Calculated properties

## BrI$_{2}$Na$_{3}$ [I4/mmm]
PBEsol results
⟨ε$_{∞}$⟩: 3.300
mean long-wavelength refractive index: 1.817
birefringence Δn (n$_{e}$ − n$_{o}$): -0.009